DFT results

Calculations on ordered Hf0.5Ti0.5Si (No. 31) with HISS yield a calculated band gap of 0.0 eV.